Computed values

With HSE06@PBE, we obtain for a (100) slab of tetragonal Al5P4As (I-4, #82) (4.4 Å slab) a theoretical lowest direct band-gap energy E_dir of 0.918 eV.

With DFT (LDA), we obtain for a (11-20) slab of rhombohedral InGaSbBi (R3m, #160) (6.8 Å slab) a WF of 4.5 eV.